ordered AlP₀.₅As₀.₅ in P3m1, #156, (112̄0) face, 3.9 Å film; HSE06@PBE; ionization potential 6.3 eV
ordered In₀.₅Ga₀.₅N in P3m1, #156, (112̄0) face, 5.0 Å film; WC; ionization potential 5.2 eV